At the revTPSS level, a neutral Mg-on-Al antisite in CaMg8Al4 (C2/m) (26-atom cell) shows an electronic density of states near the Fermi level (within about 0.4 eV) of 0.401 states/eV per atom.

According to PET-OMat-S (machine-learned potential), the (001) surface of VGe (P213) (9.6 Å film) has a surface energy per unit area of 1.5 J m-2.